{"formula": "osmium copper aluminum silicide (OsCu2AlSi)", "sg": "I4mm", "xc": "DFT (r2SCAN)", "net magnetic moment [μB per atom]": 0.00}
{"formula": "Cd3IBr5", "sg": "Cm", "xc": "HSE06+D3", "net magnetic moment [μB per atom]": 0.00}
{"formula": "In3Sn4P3S4", "sg": "P1", "xc": "DFT (r2SCAN)", "net magnetic moment [μB per atom]": 0.00}
{"formula": "mercury tin chloride (Hg2SnCl6)", "sg": "R3m", "xc": "DFT (r2SCAN)", "net magnetic moment [μB per atom]": 0.00}
{"formula": "GaSbO3", "sg": "Pc", "xc": "DFT (r2SCAN)", "net magnetic moment [μB per atom]": 0.00}
{"formula": "KSbS2", "sg": "C2/c", "xc": "DFT (r2SCAN)", "net magnetic moment [μB per atom]": 0.00}
{"formula": "rubidium tungsten oxide (RbWO3)", "sg": "Pm-3m", "xc": "DFT (r2SCAN)", "net magnetic moment [μB per atom]": 0.00}
{"formula": "chalcopyrite copper indium sulfide", "xc": "hybrid DFT (HSE06)", "net magnetic moment [μB per atom]": 0.00}
{"formula": "potassium sodium chloride (K7Na3Cl10)", "sg": "Cmmm", "xc": "DFT-PBEsol", "net magnetic moment [μB per atom]": 0.00}
{"formula": "YOS", "sg": "P-3m1", "xc": "r²SCAN+rVV10", "net magnetic moment [μB per atom]": 0.00}
{"formula": "KVW3O12", "sg": "R3", "xc": "DFT (r2SCAN)", "net magnetic moment [μB per atom]": 0.00}
{"formula": "NaCdSb", "sg": "P63mc", "xc": "r²SCAN+rVV10", "net magnetic moment [μB per atom]": 0.00}